Formula & Symmetry & Method & Formation energy [eV per atom] \\
\hline
BCHf2 & #38 & PET-MAD-S 1.6 (machine-learned potential) & -0.61 \\